With a collision-limit estimate on r2SCAN-D4//PBE0-D3(BJ) with Lindemann falloff, we obtain for the gas-phase reaction CH3NHCCH → CHCNH + CH3 (remark: not checked against measurements) a log10 of the upper-bound rate coefficient in s⁻¹ (300 °C, 100 Pa N2 buffer gas) of -4.6.